[HSEsol] Sn2Ge2S3Se5 (Pm), sheet, 2 layers (remark: doubtful): electron affinity = 5.61 eV
[HSE06] monoclinic Rb₂VSe₅ (rubidium vanadium selenide) (C2, No. 5), (001) facet, 14.8 Å thick (remark: not the ground state): electron affinity = 4.14 eV